At the LDA on r2SCAN+rVV10 geometries level, an isolated TiO2(100) slab of 5 cation planes built from the α-PbO2-like Pbcn phase (pristine surface, indexed using lattice parameters 4.5, 5.5 and 4.9 Å) (remark: not checked against measurements; these methods wrongly put other TiO2 phases below rutile) shows a total energy referenced to the bulk rutile structure (space group P42/mnm) of 478.3 meV per cation and an energy of the bulk counterpart above bulk rutile (P42/mnm) of -28.2 meV per cation.